Calculated properties

[GGA-PBE] BiLi2NbS6 (R3): average DOS within approximately ±0.2 eV of the Fermi level = 0.625 states/eV per atom
[PET-OMat-S (machine-learned potential)] FeNi2O6Sb (R3) (remark: without LO-TO splitting): highest optical phonon frequency at Γ = 634 1/cm